Q: What does PBEsol give for the band of the scissor of NH2 bonded to Hf (one mode per cell) at the reacting site after the step O-HfBr3* + NH3 → O-HfBr2(NH2)* + HBr (earlier: HfBr4 binds at O-H and loses Br as HBr) on SiO₂(101) (α-cristobalite, 4.9 single silanols/nm²) (1.6 nm² supercell) (remark: such values missed their lab check in r2SCAN+rVV10; another conformer than in r2SCAN+rVV10; the product may have lower forms)?
A: The harmonic vibrational wavenumber ν̃ is 1463 cm⁻¹.